- GaMe3 adsorbed on bare Ti(0001), coverage 0.84 per nm², intact: r2SCAN+rVV10 (remark: the slab's magnetism is unchecked; the slab's magnetism is probably much exaggerated; at best metastable, as a reacted form is lower in r2SCAN+rVV10) Φ(with adsorbate) − Φ(without adsorbate) -0.23 eV, absolute Hirshfeld spin moment of the adsorbate 0.33 Bohr magnetons